{"formula": "bare TiN(100)", "case": "(2,4-dimethylpentadienyl)(ethylcyclopentadienyl)ruthenium adsorbed on a full inhibitor layer of acetic acid (bound by AcOH → C2H3O2* + ½ H2; 5.6 per nm²), 1.78 nm² cell", "xc": "r2SCAN+rVV10", "remark": "not checked against measurements; its electronic state is in doubt", "adsorption energy of the intact molecule, negative when bound [eV]": -0.63}
{"formula": "a-Si3N4 slab terminated by NH2 (4.3 nm⁻²) and NH (4.3 nm⁻²)", "case": "tetrakis(dimethylamido)hafnium adsorbed on a full inhibitor layer of dichlorodimethylsilane (bound by SiMe2Cl2 + H* → SiC2H6Cl* + HCl; 2.6 per nm²), less one molecule per cell,, supercell area of 1.16 nm²", "xc": "HSE06-D3(BJ)//r2SCAN+rVV10", "remark": "not checked against measurements; one patch of a glass that a learned potential made; the slab has a lower form", "adsorption energy of the intact molecule, negative when bound [eV]": -0.97}
{"formula": "bare (110) face of tungsten", "case": "aniline adsorbed, supercell area of 1.13 nm²", "xc": "rev-vdW-DF2//r2SCAN+rVV10", "remark": "this method missed its lab check on desorption", "adsorption energy of the intact molecule, negative when bound [eV]": -3.20}
{"formula": "methylated a-SiO2 representing SiOCH, with surface densities of 2.8 nm⁻² for Si-CH3 and 1.4 nm⁻² for OH", "case": "H2 adsorbed on a full inhibitor layer of octylphosphonic acid (bound by OctPO3H2 + OH* → PC8H18O3* + H2O; 0.7 per nm²), supercell area of 1.45 nm²", "xc": "ωB97M-V//r2SCAN+rVV10", "remark": "r2SCAN+rVV10 missed its lab check on layers' densities and losses; one patch of a glass that a learned potential made; the slab may have a lower form", "adsorption energy of the intact molecule, negative when bound [eV]": -0.16}